Calculated properties

clean (10-10)-oriented GaN surface, surface Ga atom (bonded to 3 N, and to O of the adsorbate; level with the adsorbate-free surface's top heavy atom; one of 2 alike) beside reacted RuO4 (split into O3Ru (on Ga and N) and O (on Ga)), coverage = 1.01/nm2 | PBEsol ΔSCF on r²SCAN+rVV10 geometries (remark: its lab check passed, but had no case like this; other products may be lower) | core-level Ga 2p3/2 binding-energy shift (relative to the substrate's own line) 0.20 eV
clean (110)-oriented GaAs surface, surface Ga atom (bonded to 3 As, and to O of the adsorbate; 0.5 Å below the adsorbate-free surface's top heavy atom) beside reacted H2O2 (split into H2O (on Ga) and O (on As and Ga)), coverage = 0.74/nm2 | HSE06 ΔSCF on r²SCAN+rVV10 geometries (remark: its lab check passed, but had no case like this; other products may be lower) | core-level Ga 2p3/2 binding-energy shift (relative to the substrate's own line) 0.10 eV